Task: estimate the r2SCAN meta-GGA result for SnSi2CGe2 (space group Cm, No. 8) (under +3.38% shear between [001] and [010]).
Answer: density of states within about 0.2 eV of the Fermi level 0.114 states/eV per atom, energy relative to the unstrained cell 5.009 meV/atom and shear stress 2.524 GPa

Q: What does r2SCAN+SOC give for LuNbSi2 (space group Pmc21)?
A: The density of states within about 0.2 eV of the Fermi level is 0.235 states/eV per atom.

Task: estimate the DFT (PBEsol) result for ordered Cd0.75Zn0.25O (space group Pmm2, No. 25) (remark: doubtful).
Answer: density of states within about 0.2 eV of the Fermi level 0.027 states/eV per atom

Task: estimate the LAK result for VMg4N4 (space group P-43m, No. 215) (under biaxial strain of +1.2% in the (110) plane).
Answer: density of states within about 0.2 eV of the Fermi level 0.261 states/eV per atom, spin polarisation near the Fermi level 100 % and largest spin moment on one atom 1.109 μB

Task: estimate the r2SCAN meta-GGA result for TiNb4Ru5 (space group P4/mmm).
Answer: density of states within about 0.2 eV of the Fermi level 0.987 states/eV per atom

Task: estimate the AM05 result for InBAsSb (space group Pmm2, No. 25).
Answer: density of states within about 0.2 eV of the Fermi level 0.479 states/eV per atom and mean Fermi velocity 6.596 10⁵ m/s

Q: What does DFT (PBEsol) give for CuAgS (space group P4/nmm, No. 129) (+3.6% equibiaxial strain in (100), other strain components zero) (remark: doubtful)?
A: The density of states within about 0.2 eV of the Fermi level is 0.095 states/eV per atom and the energy relative to the unstrained cell is 24.86 meV/atom.

Q: What does DFT (PBE) give for AlRuLa2O6 (space group I4/m, No. 87) (ε_[001] = +1.2%, uniaxial)?
A: The density of states within about 0.2 eV of the Fermi level is 0.459 states/eV per atom, the spin polarisation near the Fermi level is -92.93 %, the largest spin moment on one atom is 0.561 μB, the energy relative to the unstrained cell is 1.164 meV/atom and the uniaxial stress, positive in tension is 2.585 GPa.